DFT results

[transition-state theory on ωB97M-V//r²SCAN+rVV10] amorphous Si3N4 surface with 4.3 NH2 nm⁻² and 4.3 NH nm⁻², reaction [CH3O3S]* + Mo(CO)6 → [CH3O3S]Mo(CO)5* + CO at a full inhibitor layer of methanesulfonic acid (bound by MeSO3H + NH2* → CH3SO3* + NH3; 3.4 per nm²), less one molecule per cell,, at a gas pressure of 10 Pa, in a 1.16 nm² simulation cell (remark: not checked against measurements; its edge-sharing tetrahedra may be unusually reactive; one patch of a glass that a learned potential made; the slab has a lower form; with estimated vibrations): log10 of the net rate per site in s⁻¹, ignoring competing reactions (150 °C) = -10.1, log10 of the net rate per site in s⁻¹, ignoring competing reactions (250 °C) = -8.1, log10 of the net rate per site in s⁻¹, ignoring competing reactions (350 °C) = -6.7
[transition-state theory on r²SCAN+rVV10] amorphous SiO2 surface with an OH density of 4.1 nm⁻², reaction O-[C3H9Si]* + Zr(NMe2)4 → O-Zr(NMe2)3* + [C3H9Si]NMe2 (Zr(NMe2)4 = tetrakis(dimethylamido)zirconium) at a full inhibitor layer of (dimethylamino)trimethylsilane (bound by SiMe3(NMe2) + H* → SiC3H9* + C2H7N; 2.8 per nm²), less one molecule per cell,, at a gas pressure of 10 Pa, in a 1.45 nm² simulation cell (remark: not checked against measurements; one patch of a glass that a learned potential made; the slab has a lower form; with estimated vibrations): log10 of the net rate per site in s⁻¹, ignoring competing reactions (150 °C) = -23.4, log10 of the net rate per site in s⁻¹, ignoring competing reactions (250 °C) = -19.9, log10 of the net rate per site in s⁻¹, ignoring competing reactions (350 °C) = -17.5
[transition-state theory on rev-vdW-DF2//r²SCAN+rVV10] W(110) (clean surface), reaction [C2H5O]* + Hf(OtBu)4 → OtBu* + [C2H5O]Hf(OtBu)3 (Hf(OtBu)4 = tetrakis(tert-butoxo)hafnium) at a full inhibitor layer of ethanol (bound by EtOH → C2H5O* + ½ H2; 6.7 per nm²), less one molecule per cell,, at a gas pressure of 10 Pa, in a 1.48 nm² simulation cell (remark: not checked against measurements; from a constrained structure, not a true saddle; the final products' energy is unknown; the reference layer relaxed to a lower form; with estimated vibrations): log10 of the net rate per site in s⁻¹, ignoring competing reactions (150 °C) = -57.8, log10 of the net rate per site in s⁻¹, ignoring competing reactions (250 °C) = -48.2, log10 of the net rate per site in s⁻¹, ignoring competing reactions (350 °C) = -41.6
[transition-state theory on r²SCAN+rVV10] Cu(111) (clean surface), reaction Ru(EtCp)2 → Ru(EtCp)* + EtCp* (Ru(EtCp)2 = bis(ethylcyclopentadienyl)ruthenium) at a full inhibitor layer of aniline (bound by aniline → C6H6N* + ½ H2; 5.4 per nm²), at a gas pressure of 10 Pa, in a 1.48 nm² simulation cell (remark: not checked against measurements; a surface atom is drawn up, over an unknown barrier; from a constrained structure, not a true saddle; the final products' energy is unknown; with estimated vibrations): log10 of the net rate per site in s⁻¹, ignoring competing reactions (150 °C) = -39.8, log10 of the net rate per site in s⁻¹, ignoring competing reactions (250 °C) = -32.3, log10 of the net rate per site in s⁻¹, ignoring competing reactions (350 °C) = -27.2